DFT results

breaking of the Si-N bond by HF2⁻(aq) in SiN_x modeled as the cluster Si(NH2)2F-NHSiH3, 3 extra explicit H2O, [etchant] = 1 M, associative pathway | ωB97M-V/SMD//B3LYP-D4 (remark: this method missed its lab check; probably overstates the barrier, as another protonated group would leave first; another path, with a much lower barrier, may be taken instead; ωB97M-V's Si-N barriers are far below those from measured etch rates) | ΔG‡ at 25 °C (maximum rise in G from the reactants or any prior minimum) 52.6 kJ/mol | common logarithm of the transition-state theory (TST) rate per bond per second in 1 molar etchant at 25 °C 3.6
silicon oxidation by aqueous H2O2 in the cluster approximation (Si-Si bond of SiH2(OH)-Si(SiH3)3), reactants plus 3 explicit H2O, etchant conc. 1 M, multistep oxidative route | r2SCAN-D4/SMD//B3LYP-D4 (remark: this method missed its lab check) | ΔG‡ at 25 °C (maximum rise in G from the reactants or any prior minimum) 56.0 kJ/mol | common logarithm of the transition-state theory (TST) rate per bond per second in 1 molar etchant at 25 °C 3.0
the aqueous cleavage of the Si-C bond of Si(OSiH3)3-CH3 (a cluster model of a low-k organosilicate) by H3PO4, 3 further explicit waters, etchant at 1 mol/L, an alternative to the lowest path found, associative path | ωB97M-V/C-PCM//B3LYP-D4 (remark: this method missed its lab check) | ΔG‡ at 25 °C (maximum rise in G from the reactants or any prior minimum) 201.9 kJ/mol
the aqueous cleavage of the Mo-O bond of MoO2(OH)-OMoO2OH (a cluster model of MoO3) by H2SO4, 3 further explicit waters, etchant at 1 mol/L, its parts already together, a path on which the metal first binds the new group | PBE0-D3(BJ)/SMD//B3LYP-D4 (remark: this method missed its lab check; rough, as its top isn't a saddle; the metal has fewer neighbors than in many solids, so may react far more easily than its film; the metal may hold too few waters; ωB97M-V's barriers on metals are below measured ones; forms with a further bridge, which can be much lower, were left out) | ΔG‡ at 25 °C (maximum rise in G from the reactants or any prior minimum) 31.1 kJ/mol | per-bond log10 TST rate (rate in s⁻¹) for 1 M preassociated etchant at T = 25 °C 7.4